Simulation summary

Calculations on a C atom (bonded to 2 H and 2 C; 3.2 Å above the adsorbate-free surface's top heavy atom) of intact adsorbed butanal on bare TiN(100) (coverage 0.86 per nm²) with r2SCAN on r2SCAN+rVV10 geometries yield a ground-state partial charge on C from Bader analysis of 0.01 e.